Computed values

Formula; Symmetry; System; Method; Specific surface energy [J/m²]
(10-1)-oriented monoclinic RaNiSi surface; C2/m; spin polarization neglected; r2SCAN meta-GGA; 0.7
(112)-oriented tetragonal RhPt4SnP surface; P4/mmm; -; r2SCAN meta-GGA; 1.5
NiZnSb; F-43m; (111) surface, no spin; DFT (PBE); 0.8
(100)-oriented orthorhombic aluminium antimonate surface; Cmmm; -; r2SCAN+rVV10; 1.0
(001)-oriented tetragonal CsCu4Au6 surface; P4/mmm; alt. termination; DFT (PBE); 0.5
(010)-oriented orthorhombic BaSr2Pd3 surface; Cmcm; -; r2SCAN+rVV10; 0.4
(12-1)-oriented monoclinic neodymium magnesium titanate surface; P21/m; alt. termination; r2SCAN meta-GGA; 1.3
(0001)-oriented hexagonal BaPt2 surface; P6/mmm; -; DFT (PBE); 0.8